Mg3Hf2Ru (P4/mmm) by PET-OMat-S (machine-learned potential) (remark: without LO-TO splitting) → highest zone-center phonon frequency 230 cm⁻¹
Na4Be4AsP3 (I4mm), P = 9 GPa by r2SCAN → change in volume -11.89 %
Ca2Mn2Rh2AsP3 (C2) by PBEsol (remark: doubtful: it relaxed to a cell whose proportions differ from the given one's by over 8%) → longitudinal speed of sound in a polycrystal 5.930 km/s, transverse speed of sound in a polycrystal 3.573 km/s, elastic Debye temperature 472.1 K
Be2Hg2STe3 (Pmm2), (001) plane strained biaxially by -2% by PET-OMAD-S+D3(BJ) (machine-learned potential) → volume 24 Å³ per atom